With HSE, we obtain for Co4RhNiAl6 [Imm2] (remark: doubtful) a ΔH_mix relative to Rh5NiAl6 (Immm) and Co5NiAl6 (Immm) of -21.73 meV per atom.